{"formula": "a free-standing (100) film of 6 cation layers cut from polar orthorhombic (Pca21) ZrO2", "case": "polar axis c, 1×2 cell, bare, doped with 1 Sr for Zr and 1 O vacancy per 51 Å² cell, dopants in the second cation layer", "xc": "r²SCAN+rVV10", "remark": "not checked against measurements; includes a move of the O vacancy to the surface", "mean change on doping in the bond vectors of cation layer 1 (counted from the face near the dopants) [Å]": 0.58, "mean change on doping in the bond vectors of cation layer 2 (counted from the face near the dopants) [Å]": 0.43, "mean change on doping in the bond vectors of cation layer 3 (counted from the face near the dopants) [Å]": 0.18, "mean change on doping in the bond vectors of cation layer 4 (counted from the face near the dopants) [Å]": 0.04, "mean change on doping in the bond vectors of cation layer 5 (counted from the face near the dopants) [Å]": 0.02, "mean change on doping in the bond vectors of cation layer 6 (counted from the face near the dopants) [Å]": 0.02}
{"formula": "amorphous In-Zn-O with In:Zn = 2:1", "case": "Zn atom (bonded to 5 O; 3.79 Å from the defect) at an O vacancy holding one H (charge +1; as H on metal; the missing O was bonded to 3 In and 1 Zn; nearest metals In at 2.0 Å, Zn at 2.2 Å, In at 2.2 Å, In at 2.7 Å and Zn at 3.3 Å)", "xc": "DFT (r2SCAN)", "remark": "such values missed their lab check; a learned potential made the glass", "quadrupole coupling C_Q of ⁶⁷Zn [MHz]": 19.8, "field-gradient asymmetry η": 0.18}
{"formula": "amorphous mixed oxide of indium, gallium and zinc in the atomic proportions 1:1:2", "case": "Ga atom (neighbours O at 1.83, 1.83, 1.86 and 1.88 Å; nearest metal In at 3.18 Å; 7.27 Å from the defect) at an O vacancy (charge +1; the missing O was bonded to 2 Ga and 1 Zn; nearest metals Ga at 1.9 Å, Zn at 2.3 Å, Ga at 2.4 Å, Zn at 3.1 Å and Ga at 3.5 Å)", "xc": "DFT (r2SCAN)", "remark": "not checked against measurements; a learned potential made the glass; this method's Ga and In couplings were 30 to 70% too small in two measured radicals; the isotropic part lacks core polarization; this form is never the stable one in HSE06", "isotropic ⁶⁹Ga hyperfine coupling [MHz]": 120, "principal ⁶⁹Ga hyperfine value (smallest in size) [MHz]": 115, "principal ⁶⁹Ga hyperfine value (middle in size) [MHz]": 115, "principal ⁶⁹Ga hyperfine value (largest in size) [MHz]": 131}
{"formula": "2×2 Al adatom structure of clean AlN(000-1)", "case": "reaction B(C2H5)3(g) → B(C2H5)2* + C2H5* (dissociative adsorption; B(C2H5)2 goes to the N rest atom and C2H5 to the Al adatom) at an adatom and the nearest rest atom (bare Al and bare N), 1.00 nm² supercell", "xc": "ωB97M-V//r²SCAN+rVV10", "remark": "r2SCAN+rVV10 missed its lab check on barriers", "activation barrier (from the adsorbed state) [eV]": 0.49, "transition-state energy (relative to the separated reactants) [eV]": -1.33, "reverse barrier [eV]": 2.11, "overall barrier (largest rise from any state to a later one) [eV]": 0.49}